{"compound": "GaN", "system": "defect pair of calcium replacing gallium and a lithium interstitial defect (Ca_Ga–Li_i), charge 0, atom: Li with 3 N at 1.85 to 1.94 Å and 6 Ga at 2.26 to 2.44 Å, part of the defect", "method": "HSE06 ΔSCF on r2SCAN geometries", "remark": "such values missed their lab check, which had only other elements", "Li 1s BE shift referenced to the lithium-on-gallium defect with charge -2 [eV]": 3.08}